Formula, Symmetry, Case, Theory, Remark, Formation energy [eV/atom]
Mo2Ta2C3, C2/m, -, OFR2, doubtful: it includes the strain energy of another functional's geometry, -0.44
VSe2, P63/mmc, "sheet, 1 layer", PET-OMat-S (machine-learned potential), doubtful: it includes the strain energy of another functional's geometry, -0.70
Sc4Sb3S, Cmmm, -, GGA-PBEsol, -, -1.19
Bi2Sb4SeTe8, Cm, -, rVV10, -, -0.17
ScSb3Se4Te2, Cm, "sheet, 1 layer", rev-vdW-DF2, -, -0.51
Sc2BiO, P4/nmm, -, r2SCAN+rVV10, -, -2.07
Nb4TiC4, I4/m, -, GGA-PBEsol, -, -0.72
AuRbSeS2, C2/c, -, r²SCAN, -, -0.56
AgPdSrAs2, P4/nmm, -, GGA-PBEsol, -, -0.68
PtRhTiMg, P-42m, -, MS-B86bl, doubtful: it includes the strain energy of another functional's geometry, -0.83
ErAgSi, P-62m, -, GGA-PBEsol, -, -0.62
GaZn3Pd2Ir4Fe2Ti4, Fmm2, -, HSE06, doubtful: it includes the strain energy of another functional's geometry, -0.62